{"formula": "WSi2 on CdZnTe2(110)", "xc": "r²SCAN with HSE06 band edges", "remark": "this method failed a lab check: a barrier's change between two contacts on one III–V crystal; this method failed a lab check: a barrier's change between two nitrides or other such compounds on Si or Ge", "electron barrier [eV]": 0.68, "hole barrier [eV]": 0.79}
{"formula": "ThN(100)/FeAs2(101) interface", "xc": "r²SCAN+rVV10 with HSE06 band edges", "remark": "this method failed a lab check: a barrier's change between two metals on one substrate", "electron barrier [eV]": 0.85, "hole barrier [eV]": 0.47}
{"formula": "Y3Ge4(001)/InPO4(011) interface", "xc": "r²SCAN+rVV10 with HSE06 band edges", "remark": "this method failed a lab check: a barrier's change between two metals on one substrate", "electron barrier [eV]": 0.92, "hole barrier [eV]": 3.61}
{"formula": "I4/mcm Co2B(101) on Fm-3m CaS(100)", "xc": "r²SCAN+rVV10 with HSE06 band edges", "remark": "this method failed a lab check: a barrier's change between two metals on one substrate", "electron barrier [eV]": 1.23, "hole barrier [eV]": 2.16}
{"formula": "interface between VIr3 and SiGe(110)", "xc": "r²SCAN with HSE06 band edges", "remark": "this method failed its lab check", "electron barrier [eV]": 0.80, "hole barrier [eV]": 0.24}
{"formula": "Ni3S2(10-11)/CsGeI3(11-20) interface", "xc": "r²SCAN+rVV10 with HSE06 band edges", "remark": "this method failed a lab check: a barrier's change between two metals on one substrate", "electron barrier [eV]": 0.16, "hole barrier [eV]": 0.91}
{"formula": "interface between ScIn3 and β-Ga2O3(100)", "xc": "r²SCAN with HSE06 band edges", "remark": "this method failed its lab check", "electron barrier [eV]": -0.01, "hole barrier [eV]": 4.20}
{"formula": "interface between Co and 4H-SiC(0001)", "xc": "r²SCAN with HSE06 band edges", "remark": "this method failed its lab check", "electron barrier [eV]": 1.48, "hole barrier [eV]": 1.66, "experiment": "Co on SiC (6H): Schottky barrier for electrons 1.39 eV (300 K, n-type, linear fit in T, C-V)"}